LiReIr₄Zn₂ (P6̄m2), non-spin-polarized by r2SCAN -> V/N 13.9 Å3/atom
CaSiB (Immm) by r2SCAN -> V/N 16.1 Å3/atom
LiSc(SO₄)₂ (R3) by r2SCAN+rVV10 -> V/N 13.8 Å3/atom
Cs₂AgCl (P4/mmm) by r2SCAN -> V/N 39.3 Å3/atom
NaReN2 (P21/m) by r2SCAN -> V/N 10.8 Å3/atom
Ba₂BiBr (R3̄m) by r2SCAN+rVV10 -> V/N 42.3 Å3/atom
BeTh(BO3)2 (C2/c) by r2SCAN -> V/N 10.3 Å3/atom
1T-SiTe2 (P-3m1) by r2SCAN+rVV10 -> V/N 27.9 Å3/atom
Pr₃Mg₂Au₃Pb (Amm2) by r2SCAN -> V/N 24.9 Å3/atom
LaBiPo (P4/nmm) by r2SCAN+rVV10 -> V/N 33.7 Å3/atom
Hg₁₅O₂ (R3̄m), non-spin-polarized by r2SCAN+rVV10 -> V/N 23.5 Å3/atom
LaMg2Si2 (P4/mmm) by r2SCAN -> V/N 21.7 Å3/atom